First-principles data

* Al(CH3CH(CH2)CH3)2(EtCp) adsorbed on Al-terminated RuAl(100): optB88-vdW//rev-vdW-DF2 (remark: the same calculation in rev-vdW-DF2 missed its lab check on binding energies) harmonic Gibbs free energy of adsorption at 10 Pa and 200 °C -0.60 eV, harmonic Gibbs free energy of adsorption at 10 Pa and 300 °C -0.27 eV, harmonic Gibbs free energy of adsorption at 10 Pa and 400 °C 0.05 eV